Calculated properties

Formula, Symmetry, Case, Method, Remark, Result
wurtzite AlN, P63mc, "B on Al's site next to Zr on Al's site, charge 0, spin 1/2, about C1 symmetry, nucleus: Zr with 5 N at 2.08 to 2.77 Å, part of the defect and with the most spin", DD-PBE0 on HSE06 geometries, not checked against measurements, CQ(⁹¹Zr) -24.1 MHz
gas-phase reaction between RhH(CO)4 and atomic O yielding Rh(CO)4 and OH by abstraction, -, -, CCSD(T)//ωB97X-D3(BJ), "the same calculation in ωB97M-V missed its lab check on activation energies; a lower saddle may exist; its basis overbinds saddles with such heavy atoms, so the barrier is probably too low", H(TS) − H(separated reactants) at 298 K on the triplet (S = 1) surface -0.9 kJ mol⁻¹